Simulation summary

compound; space group; method; mean Bader charge (Er) [e]; mean Bader charge (Ge) [e]; mean Bader charge (C) [e]
Er5Ge3C; P63/mcm, No. 193; r²SCAN; 1.56; -1.91; -2.07